Simulation summary

PdY2BaO5 (space group P4/mbm, tetragonal), temperature: 600 K by DFT-r2SCAN => κ_L along a in a single 100 nm grain 1.6 W m⁻¹ K⁻¹, intragranular κ_lat along the b axis (grain size 100 nm) 1.6 W m⁻¹ K⁻¹, single-grain lattice thermal conductivity κ_l (c axis, 100 nm grain) 2.1 W m⁻¹ K⁻¹
MoMg3O6 (space group R-3, rhombohedral), temperature: 300 K by DFT-r2SCAN => κ_L along a in a single 100 nm grain 2.9 W m⁻¹ K⁻¹, intragranular κ_lat along the b axis (grain size 100 nm) 2.9 W m⁻¹ K⁻¹, single-grain lattice thermal conductivity κ_l (c axis, 100 nm grain) 2.4 W m⁻¹ K⁻¹
ordered Hg0.5Zn0.5Te (space group Pmn21, orthorhombic), temperature: 300 K by r²SCAN+rVV10 => κ_L along a in a single 100 nm grain 1.1 W m⁻¹ K⁻¹, intragranular κ_lat along the b axis (grain size 100 nm) 0.62 W m⁻¹ K⁻¹, single-grain lattice thermal conductivity κ_l (c axis, 100 nm grain) 0.79 W m⁻¹ K⁻¹
Pt2PdMgO6 (space group Cmmm, orthorhombic), temperature: 300 K by DFT-r2SCAN => κ_L along a in a single 100 nm grain 12 W m⁻¹ K⁻¹, intragranular κ_lat along the b axis (grain size 100 nm) 9.5 W m⁻¹ K⁻¹, single-grain lattice thermal conductivity κ_l (c axis, 100 nm grain) 20 W m⁻¹ K⁻¹
ScPSe2S2 (space group P-1, triclinic), temperature: 300 K by r²SCAN+rVV10 => κ_L along a in a single 100 nm grain 2.3 W m⁻¹ K⁻¹, intragranular κ_lat along the b axis (grain size 100 nm) 1.7 W m⁻¹ K⁻¹, single-grain lattice thermal conductivity κ_l (c axis, 100 nm grain) 0.53 W m⁻¹ K⁻¹
indium sulfide (space group Cmc21, orthorhombic), temperature: 300 K by r²SCAN+rVV10 => κ_L along a in a single 100 nm grain 2.9 W m⁻¹ K⁻¹, intragranular κ_lat along the b axis (grain size 100 nm) 0.53 W m⁻¹ K⁻¹, single-grain lattice thermal conductivity κ_l (c axis, 100 nm grain) 2.6 W m⁻¹ K⁻¹
MoWTe2S2 (space group P-6m2, hexagonal), temperature: 600 K by r²SCAN+rVV10 => κ_L along a in a single 100 nm grain 15 W m⁻¹ K⁻¹, intragranular κ_lat along the b axis (grain size 100 nm) 15 W m⁻¹ K⁻¹, single-grain lattice thermal conductivity κ_l (c axis, 100 nm grain) 0.29 W m⁻¹ K⁻¹
SnCuTb3S7 (space group P63, hexagonal), temperature: 600 K by DFT-r2SCAN => κ_L along a in a single 100 nm grain 0.56 W m⁻¹ K⁻¹, intragranular κ_lat along the b axis (grain size 100 nm) 0.56 W m⁻¹ K⁻¹, single-grain lattice thermal conductivity κ_l (c axis, 100 nm grain) 0.64 W m⁻¹ K⁻¹
CdBeSe2 (space group Cm), at 600 K by DFT-r2SCAN => κ_L along a in a single 100 nm grain 1.4 W m⁻¹ K⁻¹, intragranular κ_lat along the b axis (grain size 100 nm) 2.5 W m⁻¹ K⁻¹, single-grain lattice thermal conductivity κ_l (c axis, 100 nm grain) 1.8 W m⁻¹ K⁻¹
GaMgF5 (space group C2221, orthorhombic), temperature: 300 K by DFT-r2SCAN => κ_L along a in a single 100 nm grain 3.9 W m⁻¹ K⁻¹, intragranular κ_lat along the b axis (grain size 100 nm) 3.4 W m⁻¹ K⁻¹, single-grain lattice thermal conductivity κ_l (c axis, 100 nm grain) 5.1 W m⁻¹ K⁻¹
hexagonal CsNiF3 (space group P63/mmc), at 300 K by r²SCAN+U => κ_L along a in a single 100 nm grain 0.76 W m⁻¹ K⁻¹, intragranular κ_lat along the b axis (grain size 100 nm) 0.76 W m⁻¹ K⁻¹, single-grain lattice thermal conductivity κ_l (c axis, 100 nm grain) 9.5 W m⁻¹ K⁻¹
olivine-type calcium thiosilicate, temperature: 300 K by DFT-r2SCAN => κ_L along a in a single 100 nm grain 1.7 W m⁻¹ K⁻¹, intragranular κ_lat along the b axis (grain size 100 nm) 2.6 W m⁻¹ K⁻¹, single-grain lattice thermal conductivity κ_l (c axis, 100 nm grain) 3.7 W m⁻¹ K⁻¹
indium oxybromide (space group Pmmn, orthorhombic), temperature: 300 K by r²SCAN+rVV10 => κ_L along a in a single 100 nm grain 5.2 W m⁻¹ K⁻¹, intragranular κ_lat along the b axis (grain size 100 nm) 5.0 W m⁻¹ K⁻¹, single-grain lattice thermal conductivity κ_l (c axis, 100 nm grain) 0.41 W m⁻¹ K⁻¹
Ca10P6O24Te (space group P-3, trigonal), temperature: 300 K by DFT-r2SCAN => κ_L along a in a single 100 nm grain 1.0 W m⁻¹ K⁻¹, intragranular κ_lat along the b axis (grain size 100 nm) 1.0 W m⁻¹ K⁻¹, single-grain lattice thermal conductivity κ_l (c axis, 100 nm grain) 1.4 W m⁻¹ K⁻¹
TaTiO4 (space group I41md, tetragonal), temperature: 300 K by r²SCAN+U => κ_L along a in a single 100 nm grain 6.2 W m⁻¹ K⁻¹, intragranular κ_lat along the b axis (grain size 100 nm) 6.2 W m⁻¹ K⁻¹, single-grain lattice thermal conductivity κ_l (c axis, 100 nm grain) 5.6 W m⁻¹ K⁻¹
Bi5Co5Nb4 (space group I-4, tetragonal), temperature: 600 K by DFT-r2SCAN => κ_L along a in a single 100 nm grain 2.2 W m⁻¹ K⁻¹, intragranular κ_lat along the b axis (grain size 100 nm) 2.2 W m⁻¹ K⁻¹, single-grain lattice thermal conductivity κ_l (c axis, 100 nm grain) 2.7 W m⁻¹ K⁻¹
Mg2B24C (space group P-4n2, tetragonal), temperature: 300 K by DFT-r2SCAN => κ_L along a in a single 100 nm grain 6.1 W m⁻¹ K⁻¹, intragranular κ_lat along the b axis (grain size 100 nm) 6.1 W m⁻¹ K⁻¹, single-grain lattice thermal conductivity κ_l (c axis, 100 nm grain) 10 W m⁻¹ K⁻¹
Ba5Bi3 (space group P63/mcm), at 300 K by r²SCAN+rVV10 => κ_L along a in a single 100 nm grain 0.55 W m⁻¹ K⁻¹, intragranular κ_lat along the b axis (grain size 100 nm) 0.55 W m⁻¹ K⁻¹, single-grain lattice thermal conductivity κ_l (c axis, 100 nm grain) 0.41 W m⁻¹ K⁻¹
SnZnCu2Se3S (space group Cm, monoclinic), temperature: 300 K by DFT-r2SCAN => κ_L along a in a single 100 nm grain 2.9 W m⁻¹ K⁻¹, intragranular κ_lat along the b axis (grain size 100 nm) 2.9 W m⁻¹ K⁻¹, single-grain lattice thermal conductivity κ_l (c axis, 100 nm grain) 2.4 W m⁻¹ K⁻¹
Y2BaS4 (space group Cmcm, orthorhombic), temperature: 600 K by r²SCAN+rVV10 => κ_L along a in a single 100 nm grain 1.8 W m⁻¹ K⁻¹, intragranular κ_lat along the b axis (grain size 100 nm) 0.99 W m⁻¹ K⁻¹, single-grain lattice thermal conductivity κ_l (c axis, 100 nm grain) 1.1 W m⁻¹ K⁻¹
ZrNiTeO6 (space group P-31c, trigonal), temperature: 300 K by r²SCAN+U => κ_L along a in a single 100 nm grain 3.4 W m⁻¹ K⁻¹, intragranular κ_lat along the b axis (grain size 100 nm) 3.4 W m⁻¹ K⁻¹, single-grain lattice thermal conductivity κ_l (c axis, 100 nm grain) 3.0 W m⁻¹ K⁻¹
MnSrPF (space group P4/nmm, tetragonal), temperature: 600 K by DFT-r2SCAN => κ_L along a in a single 100 nm grain 3.6 W m⁻¹ K⁻¹, intragranular κ_lat along the b axis (grain size 100 nm) 3.6 W m⁻¹ K⁻¹, single-grain lattice thermal conductivity κ_l (c axis, 100 nm grain) 1.6 W m⁻¹ K⁻¹
IrScBa3O6 (space group R-3c, rhombohedral), temperature: 300 K by DFT-r2SCAN => κ_L along a in a single 100 nm grain 3.2 W m⁻¹ K⁻¹, intragranular κ_lat along the b axis (grain size 100 nm) 3.2 W m⁻¹ K⁻¹, single-grain lattice thermal conductivity κ_l (c axis, 100 nm grain) 6.8 W m⁻¹ K⁻¹
Cd2SrP2 (space group P-3m1, trigonal), temperature: 300 K by DFT-r2SCAN => κ_L along a in a single 100 nm grain 2.9 W m⁻¹ K⁻¹, intragranular κ_lat along the b axis (grain size 100 nm) 2.9 W m⁻¹ K⁻¹, single-grain lattice thermal conductivity κ_l (c axis, 100 nm grain) 2.0 W m⁻¹ K⁻¹
Cr2GaNaO8 (space group C2/m, monoclinic), temperature: 300 K by DFT-r2SCAN => κ_L along a in a single 100 nm grain 1.6 W m⁻¹ K⁻¹, intragranular κ_lat along the b axis (grain size 100 nm) 3.5 W m⁻¹ K⁻¹, single-grain lattice thermal conductivity κ_l (c axis, 100 nm grain) 1.3 W m⁻¹ K⁻¹
Bi2Ni4Zr2HfSb2 (space group I-42m, tetragonal), temperature: 300 K by DFT-r2SCAN => κ_L along a in a single 100 nm grain 3.5 W m⁻¹ K⁻¹, intragranular κ_lat along the b axis (grain size 100 nm) 3.5 W m⁻¹ K⁻¹, single-grain lattice thermal conductivity κ_l (c axis, 100 nm grain) 2.8 W m⁻¹ K⁻¹
YRbO2 (space group R-3m, rhombohedral), temperature: 600 K by DFT-r2SCAN => κ_L along a in a single 100 nm grain 3.6 W m⁻¹ K⁻¹, intragranular κ_lat along the b axis (grain size 100 nm) 3.6 W m⁻¹ K⁻¹, single-grain lattice thermal conductivity κ_l (c axis, 100 nm grain) 1.7 W m⁻¹ K⁻¹
W2Cs3Cl9 (space group P63/mmc, hexagonal), temperature: 300 K by r²SCAN+U+rVV10 => κ_L along a in a single 100 nm grain 0.50 W m⁻¹ K⁻¹, intragranular κ_lat along the b axis (grain size 100 nm) 0.50 W m⁻¹ K⁻¹, single-grain lattice thermal conductivity κ_l (c axis, 100 nm grain) 0.47 W m⁻¹ K⁻¹
FeMgGeO4 (space group Imma, orthorhombic), temperature: 600 K by r²SCAN+U => κ_L along a in a single 100 nm grain 6.0 W m⁻¹ K⁻¹, intragranular κ_lat along the b axis (grain size 100 nm) 7.2 W m⁻¹ K⁻¹, single-grain lattice thermal conductivity κ_l (c axis, 100 nm grain) 6.0 W m⁻¹ K⁻¹
KLa2TaO6 (space group C2/m), at 300 K by DFT-r2SCAN => κ_L along a in a single 100 nm grain 2.8 W m⁻¹ K⁻¹, intragranular κ_lat along the b axis (grain size 100 nm) 3.2 W m⁻¹ K⁻¹, single-grain lattice thermal conductivity κ_l (c axis, 100 nm grain) 2.2 W m⁻¹ K⁻¹
Ba3Ge6O12N2 (space group P-3, trigonal), temperature: 600 K by DFT-r2SCAN => κ_L along a in a single 100 nm grain 1.2 W m⁻¹ K⁻¹, intragranular κ_lat along the b axis (grain size 100 nm) 1.2 W m⁻¹ K⁻¹, single-grain lattice thermal conductivity κ_l (c axis, 100 nm grain) 0.70 W m⁻¹ K⁻¹
Nb3HfO6 (space group R-3, rhombohedral), temperature: 300 K by DFT-r2SCAN => κ_L along a in a single 100 nm grain 5.3 W m⁻¹ K⁻¹, intragranular κ_lat along the b axis (grain size 100 nm) 5.3 W m⁻¹ K⁻¹, single-grain lattice thermal conductivity κ_l (c axis, 100 nm grain) 6.1 W m⁻¹ K⁻¹